Calculated properties

| Compound | Symmetry | Case | Method | Remark | max. atomic spin moment m<sub>s</sub> [Bohr magnetons] |
|---|---|---|---|---|---|
| copper(II) fluoride | - | atomically thin sheet, biaxially strained in plane by -1.2% | DFT (PBEsol) | - | 0.000 |
| Bi<sub>2</sub>AlFeO<sub>6</sub> | R3, rhombohedral | +3% strain along [0001], no Poisson relaxation | mBJ | not the ground state | 4.118 |
| vanadium dioxide | Imma, orthorhombic | ferromagnetic | DFT (PBEsol) | - | 1.022 |
| Bi2RuFeO6 | R3 | - | DFT (PBEsol) | - | 3.598 |
| MoV<sub>3</sub>O<sub>8</sub> | C2/m, monoclinic | - | HSEsol | - | 1.692 |
| VHfZrNbO8 | I-4 | at 4.5 GPa | HSEsol | - | 1.848 |
| L12 TiCo<sub>3</sub> | Pm-3m, cubic | at 8 GPa | DFT (PBE) | doubtful | 0.000 |
| MnGeS<sub>2</sub> | C2/m, monoclinic | (001) biaxial strain, ε = -1.5% | HSE06 hybrid DFT | - | 4.442 |